DFT results

* InGa₃Al₂P₆ (space group Cm), ε_biax = +0.8% in the (100) plane: PET-OMAD-S (machine-learned potential) energy relative to the unstrained cell 1.466 meV/atom, mean in-plane stress, positive in tension 1.334 GPa
* Hf₂ZrSe₄Te₂ (space group C2/m), ε_biax = +3% in the (100) plane: PBE+D3(BJ) energy relative to the unstrained cell 9.772 meV/atom, mean in-plane stress, positive in tension 1.975 GPa